Calculated properties

Mg2Cd3Te5 (C2) | DFT (r2SCAN) | shortest distance between two atoms: 2.792 Å
Co2Pd2Ni5 (C2/m) | DFT (PBEsol) | shortest distance between two atoms: 2.423 Å
Ti6CoCu5 (C2/m, no. 12) | DFT (PBEsol) | shortest distance between two atoms: 2.487 Å
DyAsO4 (dysprosium orthoarsenate) (I41/amd, no. 141), (110) face, film thickness 5.0 Å | DFT (PBEsol) (remark: doubtful) | shortest distance between two atoms: 1.686 Å
ZnSnPSb (Cc, no. 9) | hybrid DFT (HSE06) | shortest distance between two atoms: 2.395 Å
TiPt2Zn2 (C2/m, no. 12) | DFT (r2SCAN) | shortest distance between two atoms: 2.564 Å
GaAl2PSb2 (Cm, no. 8) | hybrid DFT (HSE06) | shortest distance between two atoms: 2.378 Å
Ag2PdO2 (C2/m, no. 12) | hybrid DFT (HSE06) | shortest distance between two atoms: 2.004 Å
Rb2NaMnO4 (P21/m, no. 11) | hybrid DFT (HSE06) | shortest distance between two atoms: 1.670 Å
Pt3S2Se2Te2 (Cm, no. 8) | DFT (PBEsol) | shortest distance between two atoms: 2.372 Å
Pd2AuSn4 (C2/m) | DFT (r2SCAN) | shortest distance between two atoms: 2.691 Å
Ta8Nb3 (C2/m, no. 12) | DFT (r2SCAN) | shortest distance between two atoms: 2.824 Å
Ba2Cu4Zn5 (C2/m, no. 12) | DFT (r2SCAN) | shortest distance between two atoms: 2.328 Å
SrSnS2 (P21/m, no. 11) | DFT (PBEsol) | shortest distance between two atoms: 2.729 Å
HgP2 (Cm, no. 8) | DFT (r2SCAN) | shortest distance between two atoms: 2.255 Å
SrCa4S5 (C2/m, no. 12) | hybrid DFT (HSE06) | shortest distance between two atoms: 2.827 Å